wurtzite AlN (P63mc), Ti on Al's site next to Zn on Al's site, charge +1, spin 1/2, about Cs symmetry, nucleus: N with 3 Al at 1.90 to 1.91 Å and 1 Zn at 2.21 Å, with the most spin by PBEsol on HSE06 geometries -> ¹⁴N isotropic hyperfine coupling constant 9.90 MHz, axial part b of the ¹⁴N hyperfine interaction (A∥ = a_iso + 2b) 18.6 MHz, e²Qq/h (¹⁴N) 3.75 MHz, spin density integrated over the atom's Voronoi cell 0.393 electrons
β-Si3N4 (P63/m), Bi on Si's site, charge 0, spin 1/2, about Cs symmetry, nucleus: N with 2 Si at 1.67 to 1.69 Å and 1 Bi at 2.11 Å, with the most spin, mean of 2 alike by PBEsol on HSE06 geometries (remark: this charge is never the stable one) -> ¹⁴N isotropic hyperfine coupling constant 48.5 MHz, axial part b of the ¹⁴N hyperfine interaction (A∥ = a_iso + 2b) 10.8 MHz, e²Qq/h (¹⁴N) -2.19 MHz, spin density integrated over the atom's Voronoi cell 0.205 electrons
cubic Y2O3 (Ia-3), N on O's site next to N on O's site, charge -1, spin 1/2, about C2 symmetry, nucleus: N with 4 Y at 2.25 to 2.35 Å, part of the defect and with the most spin, mean of 2 alike by DFT-HSE06 (remark: this charge is never the stable one) -> ¹⁴N isotropic hyperfine coupling constant 18.5 MHz, axial part b of the ¹⁴N hyperfine interaction (A∥ = a_iso + 2b) 21.7 MHz, e²Qq/h (¹⁴N) 3.70 MHz, η_Q 0.30, spin density integrated over the atom's Voronoi cell 0.473 electrons, l = 0 projected spin population in the atom's PAW sphere 0.013 electrons
hexagonal BN, carbon–hydrogen complex (C_B–H_i), at the measured lattice, charge +1, spin 1/2, about C3v symmetry, nucleus: N with 1 C at 1.43 Å and 2 B at 1.47 Å, 2.03 Å from the atom with the most spin, mean of 3 alike by DFT-HSE06 (remark: this charge is never the stable one) -> ¹⁴N isotropic hyperfine coupling constant 10.8 MHz, axial part b of the ¹⁴N hyperfine interaction (A∥ = a_iso + 2b) 8.82 MHz, e²Qq/h (¹⁴N) 2.65 MHz, η_Q 0.18, spin density integrated over the atom's Voronoi cell 0.157 electrons, l = 0 projected spin population in the atom's PAW sphere 0.006 electrons
wurtzite GaN (P63mc), Cd on Ga's site next to Zn on Ga's site, charge 0, spin 1, about C1 symmetry, nucleus: N with 3 Ga at 1.94 to 1.95 Å and 1 Cd at 2.23 Å, 3.57 Å from the atom with the most spin by PBEsol on HSE06 geometries -> ¹⁴N isotropic hyperfine coupling constant 2.65 MHz, axial part b of the ¹⁴N hyperfine interaction (A∥ = a_iso + 2b) 3.80 MHz, e²Qq/h (¹⁴N) 0.47 MHz, spin density integrated over the atom's Voronoi cell 0.197 electrons
monoclinic ZrO2 (P21/c), N on O's site next to Nb on Zr's site, charge +1, spin 1/2, on the O site with 3 Zr at a mean 2.09 Å, about C1 symmetry, nucleus: N with 1 Nb at 2.02 Å and 2 Zr at 2.19 to 2.25 Å, part of the defect and with the most spin by PBEsol on HSE06 geometries (remark: this charge is never the stable one) -> ¹⁴N isotropic hyperfine coupling constant 13.9 MHz, axial part b of the ¹⁴N hyperfine interaction (A∥ = a_iso + 2b) 31.5 MHz, e²Qq/h (¹⁴N) 5.60 MHz, spin density integrated over the atom's Voronoi cell 0.737 electrons
Si2N2O (Cmc21, orthorhombic), fluorine–phosphorus complex (F_O–P_Si), charge +1, spin 1/2, about C1 symmetry, nucleus: N with 1 P at 1.64 Å and 2 Si at 1.76 to 1.78 Å, 1.64 Å from the atom with the most spin by r²SCAN on HSE06 geometries (remark: in a test radical the isotropic part was over 25% off the all-electron value) -> ¹⁴N isotropic hyperfine coupling constant 18.4 MHz, axial part b of the ¹⁴N hyperfine interaction (A∥ = a_iso + 2b) 7.95 MHz
HfZrO4 (hafnium zirconium oxide) (Pc, monoclinic), fluorine–nitrogen complex (F_O–N_O), polar orthorhombic phase, Hf and Zr in alternate (001) planes, charge +1, spin 1/2, on the O site with 1 Hf and 2 Zr at a mean 2.11 Å and the O site with 2 Hf and 1 Zr at a mean 2.11 Å, about C1 symmetry, nucleus: N with 2 Hf at 2.11 to 2.17 Å and 1 Zr at 2.22 Å, part of the defect and with the most spin by DD-PBE0 on HSE06 geometries (remark: this charge is never the stable one) -> ¹⁴N isotropic hyperfine coupling constant 18.2 MHz, axial part b of the ¹⁴N hyperfine interaction (A∥ = a_iso + 2b) 36.9 MHz, e²Qq/h (¹⁴N) 5.88 MHz, spin density integrated over the atom's Voronoi cell 0.835 electrons